Simulation summary

ZnCaPH (space group R-3m) by rev-vdW-DF2 -> Debye temperature (elastic) 475.4 K
Ba3SiSeS3O (space group R3m) by PBEsol -> Debye temperature (elastic) 224.0 K
Nb-Mo compound Nb3Mo5 (space group Cmmm) by PBEsol -> Debye temperature (elastic) 416.1 K
Sc4P3S (space group Cmmm) by PBEsol -> Debye temperature (elastic) 569.9 K
cesium lanthanum lutetium sulfide (Cs3LaLu2S6) (space group Cm) by PBEsol -> Debye temperature (elastic) 229.0 K
Cd4ZnSeTe4 (space group R3m) by PBEsol -> Debye temperature (elastic) 173.4 K
ordered InP0.75Sb0.25 (space group Amm2) by LDA -> Debye temperature (elastic) 263.4 K
Sr-La-Cu-In compound SrLaCuIn (space group F-43m) by PBEsol -> Debye temperature (elastic) 185.7 K
calcium gallium aluminum telluride (CaGaAlTe4) (space group P4/nbm) by PBEsol -> Debye temperature (elastic) 195.3 K
beryllium mercury magnesium sulfide (BeHgMg2S4) (space group R3m) by HSE06 -> Debye temperature (elastic) 281.0 K
Na-Ag-Al compound Na2Ag2Al (space group Immm) by HSE06 -> Debye temperature (elastic) 190.9 K
K2InBr5 (space group C2) by PBEsol -> Debye temperature (elastic) 92.92 K